Computed values

a-Si<sub>0.74</sub>Y<sub>0.26</sub>O<sub>1.337</sub>N<sub>0.355</sub> | a learned potential | specific mass: 3.251 g cm⁻³ | number density of atoms: 74.99 atoms/nm³ | average coordination number of the cations: 4.622
amorphous Hf72Si18Lu10 oxynitride with 11% N | r2SCAN (remark: a learned potential made the glass) | low-frequency dielectric constant: 16.6